compound  symmetry  system  functional  mean radial displacement of the defect's first coordination shell (positive outward) [Å]  displacement d_max of the most displaced host atom [Å]
V2Pd9Bi  No. 123  neutral palladium monovacancy (site 4 of 4), 24 atoms/cell  r²SCAN  -0.032  0.176